First-principles data

Q: What does B3LYP-D4/C-PCM give for the third transition state in the aqueous cleavage of the Si-N bond of Si(OH)F2-NHSiH3 (a cluster model of silicon nitride) by F⁻ (3 further explicit waters, etchant at 1 mol/L, associative path; at this point: Si-F forms)?
A: The interatomic distance r(Si-N) for the bond to the departing group is 1.979 Å, the imaginary frequency magnitude is 146 cm⁻¹, the bond-forming Si–F distance is 2.488 Å and the angle between the forming bond and the leaving-group bond is 88 degrees.

Task: estimate the B3LYP-D4/C-PCM result for the fourth transition state in the aqueous cleavage of the Si-N bond of Si(OSiH3)3-NHSiH3 (a cluster model of silicon oxynitride) by water (3 further explicit waters, in pure water, associative path; at this point: Si-N breaks).
Answer: interatomic distance r(Si-N) for the bond to the departing group 2.468 Å and imaginary frequency magnitude 118 cm⁻¹

Q: What does ωB97X-D3(BJ) give for the transition state of the gas-phase reaction Si(CH3)3(N(CH3)2) + Si(NH2)(OSiH3)3 → Si(CH3)3(NHSi(OSiH3)3) + HN(CH3)2 (singlet path; second reactant: a molecular model of an amino group on oxide; surface modeled: silicon oxynitride)?
A: The distance between the Si and N atoms of the bond being broken is 1.91 Å, the Mayer bond order of the breaking Si–N bond is 0.73, the distance between the H and N atoms of the bond being broken is 1.69 Å, the Mayer bond order of the breaking H–N bond is 0.16, the r(Si–N) for the bond being formed is 2.42 Å and the Mayer bond order of the incipient Si···N bond is 0.33.

Q: What does B3LYP-D4/C-PCM give for the third transition state in the aqueous cleavage of the Si-N bond of Si(NHSiH3)2F-NHSiH3 (a cluster model of silicon nitride) by H2O2 (keeping its O-O bond) (3 further explicit waters, etchant at 1 mol/L, associative path; at this point: Si-N breaks)?
A: The interatomic distance r(Si-N) for the bond to the departing group is 2.550 Å and the imaginary frequency magnitude is 103 cm⁻¹.

Q: What does B3LYP-D4/C-PCM give for the first transition state in the aqueous cleavage of the Si-N bond of SiH3-NHSiH3 (a cluster model of hydrogen-rich nitride or polysilazane) by F⁻ (3 further explicit waters, etchant at 1 mol/L, associative path; at this point: Si-F forms)?
A: The interatomic distance r(Si-N) for the bond to the departing group is 1.737 Å, the imaginary frequency magnitude is 41 cm⁻¹, the bond-forming Si–F distance is 2.235 Å and the angle between the forming bond and the leaving-group bond is 79 degrees.

Task: estimate the B3LYP-D4/C-PCM result for the sixth transition state in the aqueous cleavage of the Si-N bond of Si(NH2)2F-NHSiH3 (a cluster model of silicon nitride) by HF2⁻ (2 further explicit waters, etchant at 1 mol/L, associative path; at this point: Si-N breaks).
Answer: interatomic distance r(Si-N) for the bond to the departing group 2.637 Å and imaginary frequency magnitude 68 cm⁻¹

Task: estimate the B3LYP-D4/C-PCM result for the intermediate in the aqueous cleavage of the Si-N bond of Si(NHSiH3)3-NH2 (a cluster model of silicon nitride) by water (helped by H2PO4⁻) (3 further explicit waters, etchant at 1 mol/L, associative path; at this point: adduct).
Answer: interatomic distance r(Si-N) for the bond to the departing group 2.113 Å, length of the new Si-O bond 1.692 Å and new bond–leaving group bond angle 86 degrees

Q: What does B3LYP-D4/C-PCM give for the second transition state in the aqueous cleavage of the Si-N bond of Si(NHSiH3)2(OH)-NHSiH3 (a cluster model of silicon nitride) by NH2OH (by its O) (3 further explicit waters, etchant at 1 mol/L, associative path; at this point: H transfer)?
A: The interatomic distance r(Si-N) for the bond to the departing group is 1.728 Å and the imaginary frequency magnitude is 1107 cm⁻¹.

Q: What does B3LYP-D4/C-PCM give for water-solvated SiH(NH2)2-NHSiH3 (dash indicates the target bond, before onset of attack)?
A: The interatomic distance r(Si-N) for the bond to the departing group is 1.731 Å.

Q: What does B3LYP-D4/C-PCM give for the first intermediate formed when HF2⁻ cleaves the Si-N bond of Si(NH2)F2-NH2 (a silicon nitride model cluster) in water (3 further explicit waters, etchant at 1 mol/L, associative path; at this point: adduct)?
A: The interatomic distance r(Si-N) for the bond to the departing group is 1.731 Å.

Q: What does B3LYP-D4/C-PCM give for the first intermediate in the aqueous cleavage of the Si-N bond of Si(NH2)3-N(SiH3)2 (a cluster model of silicon nitride) by F⁻ with NH4⁺ (3 further explicit waters, etchant at 1 mol/L, its parts already together, associative path; at this point: adduct)?
A: The interatomic distance r(Si-N) for the bond to the departing group is 1.826 Å, the length of the new Si-O bond is 1.685 Å and the new bond–leaving group bond angle is 93 degrees.

Q: What does B3LYP-D4/C-PCM give for the first intermediate in the aqueous cleavage of the Si-N bond of Si(NHSiH3)2F-NHSiH3 (a cluster model of silicon nitride) by water (helped by H2PO4⁻) (3 further explicit waters, etchant at 1 mol/L, associative path; at this point: adduct)?
A: The interatomic distance r(Si-N) for the bond to the departing group is 1.756 Å, the length of the new Si-O bond is 1.910 Å and the new bond–leaving group bond angle is 88 degrees.

Q: What does B3LYP-D4/C-PCM give for the first transition state in the aqueous cleavage of the Si-N bond of Si(NH2)2-NH in the ring Si(NH2)2NH(SiH2NH)2 (a cluster model of silicon nitride) by F⁻ (3 further explicit waters, etchant at 1 mol/L, associative path; at this point: Si-F forms)?
A: The interatomic distance r(Si-N) for the bond to the departing group is 1.788 Å, the imaginary frequency magnitude is 121 cm⁻¹, the bond-forming Si–F distance is 2.205 Å and the angle between the forming bond and the leaving-group bond is 179 degrees.

Task: estimate the B3LYP-D4/C-PCM result for the sixth intermediate in the aqueous cleavage of the Si-N bond of Si(NH2)2F-NHSiH3 (a cluster model of silicon nitride) by HF (6 further explicit waters, etchant at 1 mol/L, associative path; at this point: adduct).
Answer: interatomic distance r(Si-N) for the bond to the departing group 2.002 Å, length of the new Si-O bond 1.727 Å and new bond–leaving group bond angle 91 degrees

Task: estimate the B3LYP-D4/C-PCM result for water-solvated Si(OH)2F-NHSiH3 (dash indicates the target bond, before onset of attack).
Answer: interatomic distance r(Si-N) for the bond to the departing group 1.689 Å

Q: What does B3LYP-D4/C-PCM give for the second intermediate in Si–N bond cleavage of Si(CH3)(NH2)2-NHSiH3 (SiCN cluster model) by HF in water (3 further explicit waters, etchant at 1 mol/L, associative path; at this point: adduct)?
A: The interatomic distance r(Si-N) for the bond to the departing group is 1.746 Å, the length of the new Si-O bond is 1.786 Å and the new bond–leaving group bond angle is 92 degrees.

Task: estimate the B3LYP-D4/C-PCM result for the first transition state in the aqueous cleavage of the Si-N bond of Si(NH2)2(OH)-NHSiH3 (a cluster model of silicon nitride) by water (helped by F⁻) (3 further explicit waters, etchant at 1 mol/L, associative path; at this point: Si-O forms).
Answer: interatomic distance r(Si-N) for the bond to the departing group 1.730 Å, imaginary frequency magnitude 136 cm⁻¹, bond-forming Si–O distance 2.400 Å and angle between the forming bond and the leaving-group bond 82 degrees

Task: estimate the B3LYP-D4/C-PCM result for the first transition state (TS1) for breaking the Si-N bond of the Si3N4 model cluster Si(NH2)(OH)2-N(SiH3)2 with OH⁻(aq) (3 further explicit waters, etchant at 1 mol/L, associative path; at this point: Si-O forms and H transfer).
Answer: interatomic distance r(Si-N) for the bond to the departing group 1.762 Å, imaginary frequency magnitude 149 cm⁻¹, bond-forming Si–O distance 2.466 Å and angle between the forming bond and the leaving-group bond 178 degrees

Task: estimate the B3LYP-D4/C-PCM result for the first saddle point along the reaction coordinate for Si–N cleavage by OH⁻ in water (SiCN modeled as a Si(NH2)3-N(CH3)2 cluster) (3 further explicit waters, etchant at 1 mol/L, associative path; at this point: Si-O forms and H transfer).
Answer: interatomic distance r(Si-N) for the bond to the departing group 1.816 Å, imaginary frequency magnitude 441 cm⁻¹, bond-forming Si–O distance 2.262 Å and angle between the forming bond and the leaving-group bond 179 degrees

Q: What does B3LYP-D4/C-PCM give for the third saddle point along the reaction path for Si–N bond rupture by HF in water-solvated Si(CH3)(NH2)2-NHSiH3 (cluster model for SiCN) (3 further explicit waters, etchant at 1 mol/L, associative path; at this point: 2 H transfers)?
A: The interatomic distance r(Si-N) for the bond to the departing group is 1.739 Å and the imaginary frequency magnitude is 831 cm⁻¹.

Q: What does PBE0-D3(BJ) give for gaseous Si(NMe2)3(OH)?
A: The Si-L bond length (L bound through N) is 1.712 Å, the Si-L bond length (L bound through O) is 1.655 Å, the partial charge on the central Si from IAO population analysis is 1.57 e and the net Bader charge on the Si center is 3.18 e.

Q: What does ωB97X-D3(BJ) give for the gas-phase reaction Si(CH3)3(NHSi(CH3)3) + SiH(OSiH3)3 → Si(CH3)3(Si(OSiH3)3) + Si(CH3)3(NH2) (second reactant: a molecular model of a hydride; surface modeled: silica)?
A: The r(Si–N) of the reacting bond in the first reactant is 1.73 Å, the Mayer bond order of the reacting Si-N bond in the first reactant is 1.08, the q_Hirshfeld(Si) at the reaction site in the first reactant is 0.42 e, the length of the reacting H–Si bond in the second reactant is 1.47 Å and the H-Si Mayer BO (reacting bond, reactant 2) is 0.97.

Task: estimate the B3LYP-D4/C-PCM result for the second intermediate in the aqueous cleavage of the Si-N bond of Si(NH2)3-NH2 (a cluster model of silicon nitride) by F⁻ (3 further explicit waters, etchant at 1 mol/L, associative path; at this point: adduct).
Answer: interatomic distance r(Si-N) for the bond to the departing group 2.001 Å, length of the new Si-F bond 1.732 Å and new bond–leaving group bond angle 179 degrees

Q: What does B3LYP-D4/C-PCM give for the third transition state in the aqueous cleavage of the Si-N bond of Si(OH)2-NH in the ring Si(OH)2NH(SiH2NH)3 (a cluster model of silicon nitride) by water (helped by H3PO4) (3 further explicit waters, etchant at 1 mol/L, associative path; at this point: Si-N breaks)?
A: The interatomic distance r(Si-N) for the bond to the departing group is 2.473 Å and the imaginary frequency magnitude is 160 cm⁻¹.